Simulation summary

Crystal  Symmetry  Case  Functional  Result
CdBeGe₂N₄  I4̄, no. 82  -  r2SCAN meta-GGA  magnetic moment 0.00 μB per atom
Ga4TiO8  C2/m  -  HSE06 hybrid DFT  magnetic moment 0.00 μB per atom
MnFe3  P4/mmm  -  r2SCAN meta-GGA  density 7.61 g/cm3; decomposition energy ΔE_d (compound minus competing phases) 79 meV per atom; energy of cohesion 4.23 eV per atom; electronic density of states at the Fermi level N(E_F) 0.74 per eV per atom
Ta2Fe3Ga  P63/mmc  -  r2SCAN meta-GGA  bulk modulus K 188 GPa
Mn₆Fe₇ intermetallic  C2/m, no. 12  -  r2SCAN meta-GGA  density 7.32 g/cm3; decomposition energy ΔE_d (compound minus competing phases) 100 meV per atom; energy of cohesion 3.90 eV per atom; electronic density of states at the Fermi level N(E_F) 0.72 per eV per atom
Zr₂CuGe₄ (zirconium copper germanide)  Cmcm, no. 63  (010)-oriented surface  r2SCAN meta-GGA  vacuum work function 4.22 eV
KAl₂(PO₄)₂F·4H₂O  Pba2, no. 32  -  GW (G₀W₀@r2SCAN)  calculated energy band gap 8.90 eV
KInSe₂ (potassium indium selenide)  I4̄2d, no. 122  (211)-oriented surface  r2SCAN meta-GGA  surface formation energy 0.39 J m-2